DFT results

crystal, case, theory, remark, result
"a-InGaZnO4 surface, OH coverage 6.9 nm⁻²", "reaction O-SnMe3* + H2O → O-SnMe2(OH)* + CH4 (co-reactant's ligand exchange; following O-H* + SnMe4 → O-SnMe3* + CH4; the grafted Sn is bonded to one O of the surface), 1.16 nm² surface cell", RPBE//r²SCAN+rVV10, not checked against measurements; one patch of a glass that a learned potential made, "adsorption energy before reaction (negative if bound) 0.13 eV; reaction energy from separated reactants to separated products -0.88 eV; energy of the adsorbed products relative to the separated reactants, before desorption -0.77 eV; energy of desorption of the gaseous product -0.10 eV"
In2Se3 monolayer (α-In2Se3 type), "at +1% biaxial strain, in a form with sixfold metals and the middle anion moved along a lattice vector, on the polar form's lattice", r²SCAN+rVV10, not checked against measurements, energy relative to the polar phase 36.81 meV per 5-atom cell
an O vacancy near the interface of GeO2 on Ge(001), "2.1 Å into the amorphous GeO2 from interface 1, total charge 0, reaction: Ge-Ge + H2 → Ge-H + H-Ge", r²SCAN, one path at one site in one model; may include a change elsewhere in the stack; not checked against measurements, barrier for the forward reaction 2.54 eV; reverse activation energy 1.96 eV; ΔE_rxn 0.58 eV
gas-phase dissociation BCl2(NHMe) → BCl2 + NHMe, -, ωB97M-V//ωB97X-D3(BJ), not checked against measurements, dissociation energy at 0 K 5.67 eV